Simulation summary

Within DFT-r2SCAN, an In-on-P antisite defect (In_P) in zinc blende indium phosphide (net spin moment: 0 μB for charge +4, 1 μB for charge +3) (remark: one charge is never the lowest (negative U); one vibration describes it poorly; one charge would lose its carrier to a band; from an extrapolated curve; such values missed their lab check) is found to have a Huang–Rhys factor S for relaxation in charge state +4 from the geometry of charge state +3 of 53.

Within a mean-field microkinetic model on optB88-vdW//rev-vdW-DF2 (worse than guessing on published processes), thermal ALD of ZrAl3 from ZrF4 first and Al(C2H5)3 second, on an Al-terminated ZrAl3(110) surface with the D023 structure (doses: 10 Pa for 2 s then 100 Pa for 10 s, with 5 s purges) (remark: this model missed its lab check; no growth of ZrAl3, with solid ZrC favoured; that may be false, as this functional puts deposition too far uphill; not yet steady) is found to have a net GPC (Al, 100 °C) of 0.00 atoms/nm² and a net GPC (Zr, 100 °C) of 0.00 atoms/nm².

Within DFT-r2SCAN, interstitial Ti (Ti_i) in α-alumina (space group R-3c) is found to have a minimum Ti–O interatomic distance in charge state -2 of 2.12 Å.

Within r2SCAN ΔSCF on r2SCAN+rVV10 geometries, a C atom (bonded to H, O and C, and to 2 W of the surface) of intact adsorbed butanal on bare W(110) (coverage 0.88 per nm²) (remark: not checked against measurements) is found to have a core-level C 1s binding-energy shift (relative to C bonded to H, O and C in gaseous butanal, after adding the adsorbate-free surface's work function) of -3.00 eV, an initial-state part of the C 1s shift (relative to C bonded to H, O and C in gaseous butanal, after adding the adsorbate-free surface's work function) of 0.99 eV and a final-state (screening) part of the C 1s shift (relative to C bonded to H, O and C in gaseous butanal, after adding the adsorbate-free surface's work function) of -3.99 eV.

An In atom (bonded to 5 O; to 4 O without the defect; 2.87 Å from the defect) at interstitial H (charge -1; as a hydroxyl; nearest metals In at 2.5 Å, In at 2.7 Å, In at 2.8 Å, In at 2.9 Å and In at 2.9 Å) in amorphous In2O3 was studied in DFT-r2SCAN (remark: such values missed their lab check, which had only other elements; a learned potential made the glass; it may ionize in a larger cell; metals trap two of the electrons, and in HSE06 such forms are almost never as stable as charge +1; includes a lasting rearrangement of the glass), where its indium-115 quadrupolar coupling C_Q equals 332 MHz and its electric-field-gradient (EFG) asymmetry η equals 0.32.

the reaction Ni(dmap)2* → Ni(dmap)* + dmap* on Ni/Si-terminated NiSi(111) precovered with 5.2 Cl per nm² (1.54 nm² cell, dmap: 1-dimethylamino-2-propoxide) was studied in harmonic transition-state theory on rev-vdW-DF2 (remark: this method missed its lab check on clean surfaces' barriers; the layer rearranges into a higher form than its reference, and a lower one may exist; the search may have missed a lower arrangement of the layer; a lower path may have been missed; may be too fast, as any rise to the separated fragments isn't counted), where its 200 °C forward rate constant, log10(k/s⁻¹) equals 9.1, its 300 °C forward rate constant, log10(k/s⁻¹) equals 9.8, its 400 °C forward rate constant, log10(k/s⁻¹) equals 10.3 and its log10 of the reactive uptake coefficient at 300 °C, excluding site blocking by the layer equals 0.0.

Within RPBE//rev-vdW-DF2, the reaction RhCl(CO)* → RhCl* + CO* on Si-terminated MnP-type RhSi(011) (axes b < a < c) precovered with 3.8 Cl per nm² (1.58 nm² cell) (remark: the barrier may be too high, as the path starts above the reactants' lowest state; the saddle has no imaginary mode on a rigid slab) is found to have an activation energy from the adsorbed reactant of 1.06 eV and an Ea,rev (from separately adsorbed products) of 0.68 eV.

Within HSE06 on r2SCAN geometries, a Zn atom (bonded to 4 O at 1.93 to 2.07 Å) in amorphous In-Ga-Zn-O (In:Ga:Zn = 1:3:6) (defect-free quenched configuration #6) (remark: such values missed their lab check; a learned potential made the glass; the sign means little, as η is near 1) is found to have a C_Q (e²qQ/h) of ⁶⁷Zn of 18.7 MHz.

Within r2SCAN+rVV10 + spin-orbit coupling, Ru_B defect in a freestanding h-BN monolayer (remark: such values missed their lab check) is found to have a trap level Et − Ev (+1/0) of 0.22 eV, a vacuum-aligned ε(+1/0) of -5.82 eV, a trap level Et − Ev (0/-1) of 3.57 eV and a vacuum-aligned ε(0/-1) of -2.47 eV.

one Sr atom on free-standing monolayer 1H-MoS2 with two neighbouring empty S columns was studied in HSE06+rVV10 on r2SCAN+rVV10 geometries (remark: not checked against measurements; assumes that the spin changes freely; a lower state that displaces an atom of the sheet isn't counted), where its activation energy for penetration of the sheet from its lowest-energy site equals 4.23 eV.

Within DD-r2SCAN, In on Zn's site next to a vacancy of Zn in wurtzite ZnO (space group P63mc) (in its lowest form at each charge) (remark: not checked against measurements) is found to have a min eig(Pij), elastic dipole tensor, q = +1, EF − E_VBM = 0 (positive for expansion) of 6.0 eV, a middle of the three eigenvalues of the elastic dipole P, charge state q = +1, Fermi level pinned at the VBM, P > 0 for expansion of 12.4 eV and a largest principal value of the elastic dipole tensor in charge state +1 with the Fermi level at the VBM (positive for lattice expansion) of 12.4 eV.

Within DFT-r2SCAN, a Ga atom (bonded to 5 O; 2.64 Å from the defect) at an O vacancy holding one H (charge -1; as H on metal; the missing O was bonded to 3 In and 1 Zn; nearest metals In at 1.9 Å, Zn at 2.2 Å, In at 2.3 Å, In at 2.5 Å and Ga at 3.2 Å) in amorphous In-Ga-Zn oxide (In:Ga:Zn = 4:1:1) (remark: not checked against measurements; a learned potential made the glass; it may ionize in a larger cell; metals trap two of the electrons, and in HSE06 such forms are almost never as stable as charge +1; without the cell's charged background, about 0.2 eV higher per unit of positive charge; with the core hole its sign may differ) is found to have an initial-state chemical shift of the Ga 1s binding energy from its mean in the defect-free film of -0.33 eV and a defect-induced initial-state shift in the Ga 1s binding energy of the same atom of -0.04 eV.

Within PBEsol on HSE06 geometries, substitutional Cr (Cr_Ge) in diamond-cubic germanium (at the measured lattice, charge -1, spin 3/2, about C3v symmetry, nucleus: Ge with 3 Ge at 2.42 to 2.46 Å and 1 Cr at 2.46 Å, 2.46 Å from the atom with the most spin, mean of 3 alike) (remark: may be spin-contaminated; sensitive to the k-mesh) is found to have a spin-up minus spin-down electron count in the atom's Voronoi cell of -0.055 electrons.

Within DFT-PBEsol, a free-standing 1.1 nm thick (11-20) film of Co (space group P63/mmc) (9 atomic layers) (remark: not checked against measurements) is found to have an energy ΔE above the bulk crystalline phase (T = 0 K) of 0.344 eV/atom and an excess energy normalized by the nominal surface area at 0 K of 2.94 J m-2.

An O atom (bonded to 3 In and 1 Ga at 1.93 to 2.37 Å) in amorphous oxide of In and Ga in the atomic ratio 1:2 (defect-free quenched configuration #4) was studied in DFT-r2SCAN (remark: such values missed their lab check; a learned potential made the glass), where its NQCC C_Q for ¹⁷O equals 2.56 MHz and its electric-field-gradient (EFG) asymmetry η equals 0.78.

Within CCSD(T)//ωB97X-D3(BJ), the gas-phase ion-pair formation e⁻ + InMe3(SMe2) → InMe3⁻ + Me2S⁺ + e⁻ (remark: not checked against measurements) is found to have a thermochemical reaction threshold ΔE(0 K) of 8.95 eV.

A neutral S atom on Si's site in clean Si(001)-(2×1) surface, εxx = εyy = −1.5% (2.29 nm² supercell) was studied in r2SCAN+rVV10 (remark: this method missed its lab check; its electronic state is in doubt; may include the trapping of the dopant's carrier), where its segregation energy from layer 9 to layer 3 (beneath a dimer row), negative if favorable equals -1.30 eV, its segregation energy from the ninth to the fourth atomic layer (between the dimer rows), negative if favourable equals -0.22 eV and its energy of the atom in the sixth layer relative to the ninth layer equals -0.16 eV.

Within HSE06-D3(BJ)//r2SCAN+rVV10, the reaction O-H* + O-Y(MeCp)2* → (O)2Y(MeCp)* + MeCpH (later ligand exchange; following O-H* + Y(MeCp)3 → O-Y(MeCp)2* + MeCpH; the grafted Y is bonded to one O and one OH of the surface) on hydroxylated bixbyite Y2O3(111) with 3.1 bridging OH nm⁻² (cell area 1.94 nm²) is found to have a calculated thin-slab band gap including surface states at the transition state of 3.88 eV, a calculated E_gap (thin slab, incl. surface states, after reaction, any gas product removed) of 3.98 eV, a highest occupied orbital energy E_HOMO of the reacted slab (vacuum level at zero, any gaseous product desorbed) of -5.68 eV and a vacuum-aligned lowest empty level of the slab after reaction and purge of any gaseous product of -1.70 eV.

Within rev-vdW-DF2, the reaction HCOOH* → HCO* + OH* on Rh(111) precovered with 1.9 (EtCp) per nm² (1.57 nm² cell) (remark: this method missed its lab check on clean surfaces' barriers; any barrier to entering the layer is left out) is found to have a transition-state energy referenced to the vapour-phase reactant of -0.25 eV.

Within DFT-r2SCAN, ZnSe (F-43m) with Al on 1.56% of the Zn sites (3.4×10²⁰ cm⁻³) (periodic array of neutral dopants, at the undoped r2SCAN lattice, no spin-orbit coupling) (remark: not checked against measurements) is found to have a number of delocalised electrons contributed per dopant of 1.

near-interface In_Si in an a-SiO2/a-InGaZnO4 stack (0.9 Å deep in the a-SiO2 layer measured from interface 2, bonded to 4 O) was studied in DFT-HSE06 (remark: one site in one model), where its net spin magnetic moment in charge state -1 equals 0.00 μB, its shortest bond length of the In atom, to O, charge state -1 equals 2.011 Å and its q_IAO(In), charge state -1 equals 1.31 e.

Within binary-encounter-Bethe (BEB) theory on Hartree-Fock orbitals with an ωB97M-V threshold, gaseous Si(GeH3)(NMe2)3 (name: tris(dimethylamino)(germyl)silane) (remark: not checked against measurements) is found to have a total ionization cross section at an incident electron energy of 50 eV of 28.5 Å², a total ionization cross section at an incident electron energy of 70 eV of 30.1 Å², a total ionization cross section at an incident electron energy of 100 eV of 29.2 Å², a total ionization cross section at an incident electron energy of 200 eV of 23.0 Å², a total ionization cross section at an incident electron energy of 500 eV of 13.4 Å² and a total ionization cross section at an incident electron energy of 1000 eV of 8.06 Å².

an O vacancy near the interface of HfO2/SiO2 on Si(001) (model 2) (2.0 Å into the amorphous HfO2 from interface 3, the second interface of SiO2 with HfO2, at a site bonded to 3 Hf) was studied in DFT-r2SCAN (remark: one site in one model; one charge is only metastable; the glass itself may hold the carrier; the defect moves or rebonds away from this site; a lower structure may be missing; the same calculation in HSE06 missed its lab check), where its +2/0 CTL with respect to the VBM of Si equals 1.56 eV.

A defect pair of a Ge-on-Si substitution and a B-on-C substitution (Ge_Si–B_C) in 4H-silicon carbide (4H polytype, charge 0, spin 1/2, on the hexagonal site of Si and the quasi-cubic site of C, about C1 symmetry, nucleus: Si with 4 C at 1.88 to 1.89 Å, 4.81 Å from the atom with the most spin) was studied in r2SCAN on HSE06 geometries, where its spin-up minus spin-down electron count in the atom's Voronoi cell equals 0.010 electrons.

the reaction Mo((CH3)3CN)2(N(CH3)2)2(g) + 2 AlH3(N(CH3)3)(g) → Mo(s) + 2 AlH3(g) + 6 CH3NCH2(g) + 3 C2H6(g) was studied in ωB97M-V with measured sublimation enthalpies (remark: this method missed its lab check), where its ΔH_rxn(298 K) equals 5.94 eV.

Within HSE06-D3(BJ)//r2SCAN+rVV10 with a ωB97M-V cluster correction, the reaction N-H* + SiH2(NEt2)2 → N-SiH2(NEt2)* + HNEt2 (first ligand exchange) on α-cristobalite SiO2(101) with 4.9 NH2 per nm² (1.63 nm² cell) (remark: r2SCAN+rVV10 missed its lab check on barriers; the surface is metastable, as it has a lower form) is found to have a reaction barrier with respect to the adsorbed initial state of 1.50 eV, a transition state energy ETS referenced to the non-interacting reactants of 0.54 eV, a reverse activation barrier from an intermediate of 1.57 eV and an overall Ea (max. rise from any state to a later state, incl. desorption) of 1.50 eV.

Within DFT-r2SCAN, substitutional Mo (Mo_Si) in diamond cubic silicon (space group Fd-3m) (-1 charge state with 1 unpaired e⁻) is found to have a radial distance R of the 4 nearest Si atoms from Mo of 2.41 Å.

Within r2SCAN on r2SCAN+rVV10 geometries, a freestanding (-111)-oriented monoclinic ZrO2 (P21/c) thin film with a thickness of 6 cation layers (Zr-site Zn doping in the second metal layer, 1 Zn and 1 vacant O site per 44 Å² of film, uncapped) (remark: the same calculation in r2SCAN+rVV10 missed its lab check) is found to have a segregation energy relative to the film centre, negative if favourable of -0.518 eV per Zn.

Within r2SCAN+rVV10, an isolated slab with 8 metal-atom layers built from bulk ferroelectric Pca21 HfO2 in the (101) orientation (polar axis [001], HCl-covered surfaces (3 HCl/36 Å² each)) (remark: not checked against measurements; it may have no barrier to the lower form; only metastable) is found to have a mean bond length of OH bound to 2 cations (inside the film) of 2.18 Å and a mean Bader charge of OH bound to 2 cations (inside the film) of -0.73 e.

Within DFT-r2SCAN, a defect pair of an As vacancy defect and a Si-on-As substitution (Vac_As–Si_As) in zinc blende gallium arsenide (total spin moment of 1 μB in the -1 charge state and 0 μB in the -2 charge state, with a metastable structure in the -1 charge state) (remark: one charge is never the lowest (negative U); the pair isn't bound at some charges; such values missed their lab check) is found to have a ΔE_rel at q = -1, initial geometry q = -2 of 0.48 eV and a ΔE_rel at q = -2, initial geometry q = -1 of 0.50 eV.

an O vacancy near the interface of amorphous SiO2 on β-Ga2O3(010) (3.1 Å into the amorphous SiO2 from interface 1, at a site bonded to 2 Si) was studied in DFT-r2SCAN (remark: one site in one model; a nearby site is lower; a lower state of another sort isn't counted; the same calculation in HSE06 missed its lab check), where its thermodynamic transition level ε(+2/0) relative to the β-Ga2O3 VBM equals 1.21 eV.

SiHMe3 adsorbed on fluorinated anatase TiO2(101), with 5.2 terminal F and 5.2 bridging F per nm² (coverage 0.86 per nm², intact) was studied in r2SCAN+rVV10 (remark: at best metastable, as a reacted form is lower in r2SCAN+rVV10), where its surface deformation energy equals 0.03 eV, its adsorbate contribution to the deformation energy equals 0.01 eV, its ΔE_int of the deformed adsorbate and slab equals -0.42 eV and its nonlocal correlation contribution to the adsorption energy (dispersion) equals -0.28 eV.